| formula | space group | functional | mass per unit volume [g/cm^3] | E_hull (compound itself excluded from the hull) [meV atom⁻¹] | cohesive energy of the solid [eV/atom] | density of states at the Fermi energy [per eV per atom] |
|---|---|---|---|---|---|---|
| monoclinic Pt3Se2 | C2/m | r²SCAN+rVV10 | 13.38 | 83 | 5.00 | 0.72 |